Within RPBE//rev-vdW-DF2, an adlayer of Cp on Al-terminated γ-TiAl(110) (surface cell area 1.83 nm²) (remark: not checked against measurements; the surface itself rearranges; at best metastable in rev-vdW-DF2; a forced packing, past saturation) is found to have an E_form per adsorbate (mean, 5.5 nm⁻², reference states CH4(g), H2(g)) of 7.94 eV.
The complex formed by carbon-site nitrogen and a silicon-site vacancy in 4H-silicon carbide (4H polytype, charge -1, spin 1, on the hexagonal site of C and the quasi-cubic site of Si, about Cs symmetry, nucleus: C with 3 Si at 1.82 to 1.83 Å, 3.31 Å from the atom with the most spin) was studied in r²SCAN on HSE06 geometries, where its N↑ − N↓ in the atom's Voronoi cell equals 0.475 electrons.